Simulation summary

At the MACE-MPA-0 (machine-learned potential) level, In2CuNi2 in P-3m1, #164 ((0001) biaxial strain, ε = +1.5%) shows an energy relative to the unstrained structure of 3.694 meV/atom and a ⟨σ_∥⟩ (tension positive) of 2.383 GPa.
According to MACE-MPA-0 (machine-learned potential), α-NbO2 in I41/a (-1% biaxial strain in the (001) plane) has an energy relative to the unstrained structure of 2.207 meV/atom and a ⟨σ_∥⟩ (tension positive) of -2.886 GPa.
At the MACE-MPA-0 (machine-learned potential) level, NiAs-type ScTe in P63/mmc (-2.4% uniaxial strain along [11-20], other dimensions held) shows an energy relative to the unstrained structure of 4.473 meV/atom and a stress along the uniaxial loading direction (positive for tension) of -2.405 GPa.
According to MACE-MPA-0 (machine-learned potential), InZn3Ca in I4mm, #107 ((100) biaxial strain, ε = +2%) has an energy relative to the unstrained structure of 3.973 meV/atom and a ⟨σ_∥⟩ (tension positive) of 1.449 GPa.
At the rev-vdW-DF2 level, As2Ga2S3Te3 in R3m, #160 ((0001) biaxial strain, ε = +1%) shows an energy relative to the unstrained structure of 1.454 meV/atom and a ⟨σ_∥⟩ (tension positive) of 0.960 GPa.
According to r2SCAN+rVV10, Sn4Se3SC4N4F4 in Pm, #6 (+1.5% biaxial strain in (001), no Poisson relaxation) has an energy relative to the unstrained structure of 0.898 meV/atom and a ⟨σ_∥⟩ (tension positive) of 0.757 GPa.
According to LDA, La2RbCsO4 in P-6m2, #187 (-3% [1-100] uniaxial strain) has an energy relative to the unstrained structure of 7.281 meV/atom and a stress along the uniaxial loading direction (positive for tension) of -3.917 GPa.
At the r²SCAN level, La3NbO7 in Cmcm (+2.4% uniaxial strain along [010]) shows an energy relative to the unstrained structure of 3.339 meV/atom and a stress along the uniaxial loading direction (positive for tension) of 3.194 GPa.
At the GGA-PBEsol level, Bi2Ge2O7 in Fd-3m (+2.4% uniaxial strain along [001], other dimensions held) shows an energy relative to the unstrained structure of 5.901 meV/atom and a stress along the uniaxial loading direction (positive for tension) of 6.894 GPa.
At the GGA-PBEsol level, AlCo3Ti2 in P4/mmm, #123 ((001) biaxial strain, ε = -2.25%) (remark: doubtful) shows an energy relative to the unstrained structure of 9.416 meV/atom.
At the GGA-PBEsol level, HgAsSb in P3m1, #156 ((0001) biaxial strain, ε = -1%) (remark: doubtful) shows an energy relative to the unstrained structure of 1.134 meV/atom.
At the Stillinger-Weber (force field) level, Hg4CdSeTe4 in Imm2, #44 (-3% biaxial strain in (001), no Poisson relaxation) shows an energy relative to the unstrained structure of 18.20 meV/atom and a ⟨σ_∥⟩ (tension positive) of -3.125 GPa.
According to PET-OMat-S (machine-learned potential), Rh2Sr2GeSi in P4mm, #99 (-3% biaxial strain in (001), no Poisson relaxation) has an energy relative to the unstrained structure of 22.15 meV/atom and a ⟨σ_∥⟩ (tension positive) of -4.952 GPa.
At the MACE-MPA-0 (machine-learned potential) level, PtCo6Rh in P4/mmm, #123 ((100) biaxial strain, ε = -3%) shows an energy relative to the unstrained structure of 24.29 meV/atom and a ⟨σ_∥⟩ (tension positive) of -11.16 GPa.
At the PET-OMat-S (machine-learned potential) level, LuAlLa2O6 in Pm, #6 (+2% [001] uniaxial strain) shows an energy relative to the unstrained structure of 0.231 meV/atom and a stress along the uniaxial loading direction (positive for tension) of 0.488 GPa.
According to PET-OMAD-S (machine-learned potential), Sn4Ni3 in C2/m, #12 (shear strain of +3% between the [001] and [010] directions) has an energy relative to the unstrained structure of 2.628 meV/atom and a tangential stress of 1.592 GPa.
At the r2SCAN+D3(BJ) level, β-GaSe in P63/mmc (-2% uniaxial strain along [11-20]) shows an energy relative to the unstrained structure of 3.188 meV/atom and a stress along the uniaxial loading direction (positive for tension) of -2.034 GPa.
According to SOGGA, Sn6S2PoTe3 in C2/m (+2.25% uniaxial strain along [010]) has an energy relative to the unstrained structure of 1.584 meV/atom and a stress along the uniaxial loading direction (positive for tension) of 0.798 GPa.
At the r²SCAN level, ScAg2O4 in I41/a (+2% biaxial strain in the (001) plane, other dimensions held) shows an energy relative to the unstrained structure of 9.560 meV/atom and a ⟨σ_∥⟩ (tension positive) of 6.737 GPa.
At the PET-OMAD-S (machine-learned potential) level, In2AlPdRh2Zr3 in Amm2, #38 ((001) biaxial strain, ε = +2%) shows an energy relative to the unstrained structure of 7.504 meV/atom and a ⟨σ_∥⟩ (tension positive) of 3.249 GPa.
According to SevenNet-0 (machine-learned potential), ZnMgRu2Cr in Pmmn, #59 ((100) biaxial strain, ε = +0.75%) has an energy relative to the unstrained structure of 1.162 meV/atom and a ⟨σ_∥⟩ (tension positive) of 1.651 GPa.
At the PET-OMat-S (machine-learned potential) level, SnPtU in P-62m, #189 (+1.5% strain along [1-100], no Poisson relaxation) shows an energy relative to the unstrained structure of 2.084 meV/atom and a stress along the uniaxial loading direction (positive for tension) of 1.947 GPa.
According to MACE-MPA-0 (machine-learned potential), Hf4Ti2SiGe3 in Amm2 (-1.2% uniaxial strain along [100]) has an energy relative to the unstrained structure of 1.137 meV/atom and a stress along the uniaxial loading direction (positive for tension) of -1.682 GPa.
According to PET-MAD-S 1.6 (machine-learned potential), HgZnCdMgTe4 in Pmm2, #25 (+2% [010] uniaxial strain) has an energy relative to the unstrained structure of 1.715 meV/atom and a stress along the uniaxial loading direction (positive for tension) of 0.821 GPa.
According to r²SCAN, Mo5Ti3 in P4/mmm, #123 ((110) biaxial strain, ε = +2.4%) (remark: doubtful) has an energy relative to the unstrained structure of 12.49 meV/atom.
At the LDA level, Cd2SeTe in P3m1 (+4.5% shear strain between [0001] and [11-20]) shows an energy relative to the unstrained structure of 2.387 meV/atom and a tangential stress of 0.557 GPa.
At the SevenNet-0+D3(BJ) (machine-learned potential) level, cinnabar (mercury sulfide) ((11-20) biaxial strain, ε = +1.5%) shows an energy relative to the unstrained structure of 1.712 meV/atom and a ⟨σ_∥⟩ (tension positive) of 0.760 GPa.
According to r²SCAN, Pb4Mg3S3Se4 in R3m, #160 (shear strain of +2.25% between the [11-20] and [0001] directions) has an energy relative to the unstrained structure of 1.584 meV/atom and a tangential stress of 0.931 GPa.
At the MACE-MPA-0 (machine-learned potential) level, indium nitride (shear strain of +4.5% between the [11-20] and [1-100] directions) shows an energy relative to the unstrained structure of 5.184 meV/atom and a tangential stress of 2.277 GPa.
At the r²SCAN level, Na4Cd4P2BiSb in Pm, #6 (shear strain of +1.12% between the [100] and [010] directions) shows an energy relative to the unstrained structure of 0.167 meV/atom and a tangential stress of 0.209 GPa.
According to r²SCAN, In3Al2As2Sb3 in R3m (-2% biaxial strain in the (0001) plane) has an energy relative to the unstrained structure of 8.531 meV/atom and a ⟨σ_∥⟩ (tension positive) of -2.300 GPa.
According to r²SCAN, TiHfSr2O6 in I4/m, #87 (shear strain of +1.5% between the [001] and [110] directions) has an energy relative to the unstrained structure of 0.588 meV/atom and a tangential stress of 1.241 GPa.